DFT-PBEsol run on tetragonal SiS₂ (#122), W_{Si}, 1/8 substitution finished: strong-absorption onset (α = 10 μm⁻¹) = 2.483 eV, R at 589 nm = 25.43 %, refractive index at a wavelength of 589 nm = 3.018, extinction coefficient k at 589 nm = 0.213, refractive index at a wavelength of 193 nm = 2.263, extinction coefficient k at 193 nm = 1.953
DFT-r2SCAN run on LaBiO₄ (#15) finished: strong-absorption onset (α = 10 μm⁻¹) = 2.454 eV, R at 589 nm = 19.93 %, refractive index at a wavelength of 589 nm = 2.584, extinction coefficient k at 589 nm = 0.254, refractive index at a wavelength of 193 nm = 2.455, extinction coefficient k at 193 nm = 1.073
DFT-PBEsol run on ZnHgV₂O₇ (#5) finished: strong-absorption onset (α = 10 μm⁻¹) = 2.689 eV, refractive index at a wavelength of 589 nm = 2.838, extinction coefficient k at 589 nm = 0.011, refractive index at a wavelength of 193 nm = 1.694
r2SCANh run on SrScAgTe₃ (#63) finished: strong-absorption onset (α = 10 μm⁻¹) = 2.209 eV, R at 589 nm = 32.50 %, refractive index at a wavelength of 589 nm = 3.615, extinction coefficient k at 589 nm = 0.350, refractive index at a wavelength of 193 nm = 1.850, extinction coefficient k at 193 nm = 1.927